| Compound | Case | Method | Remark | Minimum energy thermochemically required for the reaction at 0 K [eV] |
|---|---|---|---|---|
| electron-impact cracking of BFCl gas to BCl⁺ + F + 2e⁻ | - | r2SCAN-D4//ωB97X-D3(BJ) | not checked against measurements | 15.32 |
| gas-phase ion-pair formation e⁻ + HfCl2(OMe)2 → HfCl(OMe)2⁺ + Cl⁻ + e⁻ | - | ωB97M-V//ωB97X-D3(BJ) | not checked against measurements | 8.27 |
| gas-phase dissociative electron attachment e⁻ + HfCl(NMe2)2 → Hf(NMe2)2 + Cl⁻ | - | r2SCAN-D4//ωB97X-D3(BJ) | not checked against measurements | 2.03 |
| gas-phase dissociative ionization e⁻ + GeH3(tBu) → GeH3⁺ + tBu + 2 e⁻ | - | PBE0-D3(BJ)//ωB97X-D3(BJ) | not checked against measurements | 10.80 |
| loss of Br⁻ from GaBr2 on gas-phase electron attachment to leave neutral GaBr | - | PBE0-D3(BJ)//ωB97X-D3(BJ) | not checked against measurements | -1.60 |
| gas-phase dissociative ionization e⁻ + c-C4H7F → C4H7 (SMILES [CH]1CCC1) + F⁺ + 2 e⁻ | parent molecule: fluorocyclobutane | B2GP-PLYP-D3(BJ)//ωB97X-D3(BJ) | this method's mean absolute error is over its lab check's limit | 22.26 |
| gas-phase ion-pair formation e⁻ + MoEtCl → MoCl⁻ + C2H5⁺ + e⁻ | - | r2SCAN-D4//ωB97X-D3(BJ) | not checked against measurements; a ground state's spin is unsure | 9.49 |
| OH⁻ + TaCl2 fragmentation channel in DEA to gaseous TaCl2(OH) | - | B2GP-PLYP-D3(BJ)//ωB97X-D3(BJ) | not checked against measurements; a ground state's spin is unsure | 3.74 |
| gas-phase ion-pair formation e⁻ + SnMe3I → SnMe2I⁺ + CH3⁻ + e⁻ | - | ωB97M-V//ωB97X-D3(BJ) | not checked against measurements | 9.67 |
| gas-phase dissociative ionization e⁻ + ReO3Me → ReO3 + CH3⁺ + 2 e⁻ | - | PBE0-D3(BJ)//ωB97X-D3(BJ) | not checked against measurements | 13.47 |
| gas-phase dissociative ionization e⁻ + MoO2(OMe) → MoO2⁺ + OCH3 + 2 e⁻ | - | r2SCAN-D4//ωB97X-D3(BJ) | not checked against measurements | 12.99 |
| formation of the loosely bound complex NBr⁻ and a free O atom by DEA to BrNO in the gas phase | - | CCSD(T)//ωB97X-D3(BJ) | not checked against measurements; a large triples correction | 4.11 |